DFT-PBEsol gives Li3Pt (#225) (remark: without LO-TO splitting) a highest zone-center phonon frequency of 415 cm-1.